dissociation of adsorbed RuOF4 into adsorbed RuOF3 and F on H-precovered Ru(0001) (11.8 H atoms per nm²), A = 1.02 nm² / optB88-vdW//rev-vdW-DF2 (remark: the same calculation in rev-vdW-DF2 missed its lab check on clean surfaces' barriers) / Ea from the adsorbed reactant 0.07 eV / ETS − E(gas-phase reactant) -3.05 eV / ΔETS relative to the clean surface (gas-phase reference for both) 1.39 eV
the reaction CH3CHCH2* → CH3CHCH* + H* on Ir(100) / RPBE//rev-vdW-DF2 / Ea from the adsorbed reactant 0.38 eV / ETS − E(gas-phase reactant) -0.31 eV